Task: estimate the WC result for VRh3 (Pm-3m) (+2.4% biaxial strain in the (111) plane, other dimensions held).
Answer: electronic density of states near the Fermi level (within about 0.2 eV) 0.654 states/eV per atom and mean carrier speed at the Fermi energy 4.528 10⁵ m/s